First-principles data

At the harmonic transition-state theory on optB88-vdW//rev-vdW-DF2 level, the reaction Pt(CH3)3(Cp)* → Pt(CH2)(CH3)2(Cp)* + H* on Si-terminated PtSi(011) (axes b < a < c) precovered with 2.5 H per nm² (surface cell area 1.58 nm²) (remark: the same calculation in rev-vdW-DF2 missed its lab check on clean surfaces' barriers; may be too fast, as any rise to the separated fragments isn't counted) shows a decadic logarithm of the forward rate coefficient in s⁻¹ at 200 °C of 2.1, a decadic logarithm of the forward rate coefficient in s⁻¹ at 300 °C of 3.7 and a decadic logarithm of the forward rate coefficient in s⁻¹ at 400 °C of 4.9. According to one-shot HSE06 on r2SCAN+rVV10 orbitals and geometries, a slab model of the orthorhombic Pca21 ZrO₂ (111) surface (free-standing, 6 cation layers) (polar axis c, with 1 × (OH⁻ added on the positive face and H⁺ added on the negative face), doped with 2 N for O and 1 O vacancy per 46 Å² cell, dopants in the outermost cation layer at the polarization's negative face) (remark: not checked against measurements; includes a lasting rearrangement of the host) has an energy of solution of nitrogen from NH₃, releasing H₂O of 2.197 eV per N. According to r2SCAN with HSE06 band edges, the point defect Tiᵢ in Al₇BN₈ (Cm, monoclinic) (atomically ordered alloy) (remark: a lower state may be missing; the guest may have taken a host atom's site; a charge may not be stable) has a 0–0 transition energy for hole capture starting from charge state +1 of 3.18 eV, a relaxation energy E_rel (hole capture, initial charge +1) of 0.72 eV, a ⟨ħω⟩ (h⁺ capture, initial q = +1) of 85 meV, a Huang–Rhys factor S (lower bound, hole capture, q = +1) of 8.5, a classical activation barrier to radiationless hole capture at a centre of charge +1 of 2.10 eV and a free-to-bound emission linewidth at 300 K (hole capture in charge state +1) of 0.60 eV. At the HSE06 ΔSCF on r2SCAN+rVV10 geometries level, a C atom (bonded to 3 H and B; C-B 1.61 Å) of intact adsorbed BMe3 on bare α-Al₂O₃ (0001) substrate (surface concentration Γ = 0.73 nm⁻²) (remark: not checked against measurements) shows a core-level C 1s binding-energy shift (relative to C bonded to 3 H and B in gaseous BMe3) of -0.69 eV.